| compound | system | method | remark | result |
|---|---|---|---|---|
| the reaction CH3CH2OH* → CH3CHOH* + H* on Ru(0001) precovered with 1.9 (MeCp) per nm² | 1.59 nm² cell | optB88-vdW//rev-vdW-DF2 | the same calculation in rev-vdW-DF2 missed its lab check on clean surfaces' barriers; any barrier to entering the layer is left out | transition-state energy referenced to the vapor-phase reactant 0.17 eV |
| reaction Mo((CH3)3CN)2Cl2* → Mo(CH3C(CH2)(CH3)N)((CH3)3CN)Cl2* + H* on Mo(110) precovered with 5.7 CH3 per nm² | 1.75 nm² cell | r²SCAN+rVV10//rev-vdW-DF2 | the same calculation in rev-vdW-DF2 missed its lab check on clean surfaces' barriers | transition-state energy referenced to the vapor-phase reactant -1.98 eV; transition-state destabilisation relative to the clean surface, both energies referenced to the gas (positive = less stable) 3.41 eV |